Computed values

crystal	system	functional	remark	result
amorphous SiO2 with 4.1 Si-CH3 groups/nm²	Zr atom (in a molecule with no bond to the surface; bonded to 4 N) of intact adsorbed Zr(NEtMe)4, adsorption density 0.69 nm⁻²	PBEsol ΔSCF on r²SCAN+rVV10 geometries	its lab check passed, but had no case like this; one small patch, and a learned potential made the glass; its calibration, in a metal, may not carry over; less sure for a transition metal in a compound	Zr 3d5/2 binding energy (referenced to the vacuum level of the adsorbate-free surface, calibrated to one measured line) 184.19 eV
monoclinic hafnia	Si_Hf defect, charge-neutral defect, Si displaced from the lattice site after relaxation	r2SCAN	-	smallest eigenvalue of the on-site force-constant matrix of Si 24.5 eV/Å²; Si self-force constant in the principal direction of intermediate stiffness 35.5 eV/Å²; on-site force constant of Si along the stiffest direction 39.4 eV/Å²
an O vacancy near the interface of Si4O5N2 on Si(001)	2.8 Å into the amorphous Si4O5N2 from interface 1, at a site bonded to 2 Si	r2SCAN	one site in one model; includes a wider rearrangement of the stack; not converged with the cell's size; the same calculation in HSE06 missed its lab check	spacing of the (q/q−1) and (q+1/q) charge transition levels, U_eff = ε(q/q−1) − ε(q+1/q), at q = +1 -0.34 eV
gas-phase reaction PMe2(NMe2) → PMe2 + NMe2	-	PBE0-D3(BJ)	not checked against measurements	BDE at 298 K 276.4 kJ mol⁻¹; ΔS_rxn at 298 K and 1 bar 187 J/(mol K)
scission of surface-bound Mo(CO)6 into surface-bound Mo(CO)5 and CO on Mo(110) predosed with O to 11.4 atoms/nm²	lateral cell area: 1.75 nm²	harmonic transition-state theory on r²SCAN+rVV10//rev-vdW-DF2	the same calculation in rev-vdW-DF2 missed its lab check on clean surfaces' barriers; the layer has a lower arrangement that the search missed; the layer rearranges into a higher form than its reference, and a lower one may exist; may be too fast, as any rise to the separated fragments isn't counted	log10 γ (reaction probability per gas-phase collision with the surface, no blocking by the layer, 300 °C) 0.0
bare C54-TiSi2(001) versus amorphous SiO2 with 4.1 OH per nm²	initial uptake of tricarbonyl(trimethylenemethane)ruthenium after the inhibitor acetylacetone (enol) (100 Pa; a layer with a one-molecule gap in each cell wherever it stays), precursor at 10 Pa	transition-state theory on optB88-vdW//r²SCAN+rVV10 (no better than guessing on published processes)	r2SCAN+rVV10 missed its lab check on sticking probabilities; first steps on ideal surfaces, not a film's selectivity; one patch of a glass that a learned potential made; the reference surface relaxed to a lower form; the slab has a lower form; this approach missed its lab check on selectivity; uptake on TiSi2(001) is rough	log10 of the uptake rate on TiSi2(001) over that on SiO2 at 150 °C 4.6
interstitial H in amorphous In-Ga-Zn oxide (In:Ga:Zn = 2:3:1)	174-atom sample no. 1	HSE06 (relaxed in HSE06) + transition-state theory with r²SCAN prefactors	a learned potential made the glass; the activation energy is too high, to judge by measurements	log10 of the defect diffusion coefficient in cm²/s for charge state +1 at 100 °C -18.0; log10 of the defect diffusion coefficient in cm²/s for charge state +1 at 200 °C -14.3; log10 of the defect diffusion coefficient in cm²/s for charge state +1 at 300 °C -12.0; log10 of the defect diffusion coefficient in cm²/s for charge state +1 at 400 °C -10.4
t-ZrO2 (110) slab in vacuum (P42/nmc, 6 cation layers)	clean surfaces, relaxed under symmetry constraints at biaxial strain ε = +3%, indices of the 3.6 × 3.6 × 5.2 Å bulk cell	r²SCAN+rVV10	not checked against measurements; keeps its phase only while its symmetry is held	average net cation charge from Bader analysis in cation layer 1 from the surface, mean of both surfaces 2.61 e; average net cation charge from Bader analysis in cation layer 2 from the surface, mean of both surfaces 2.67 e; average net cation charge from Bader analysis in cation layer 3 from the surface, mean of both surfaces 2.67 e